DFT results

At the PET-OMat-S (machine-learned potential) level, Mo1 Ta1 W2 [Cmm2] shows an isotropic shear modulus μ (Hill approximation) of 104.0 GPa, an isotropic Young's modulus in the Voigt–Reuss–Hill (VRH) scheme of 274.9 GPa, a Poisson's ratio (Voigt–Reuss–Hill average) of 0.322, an isotropic aggregate V_P of 4.940 km/s, a transverse acoustic velocity v_T in polycrystalline form of 2.534 km/s and a Debye temperature derived from elastic moduli of 331.8 K.